{"formula": "Os3W(0001)", "sg": "P63/mmc", "xc": "r2SCAN", "WF [eV]": 4.99}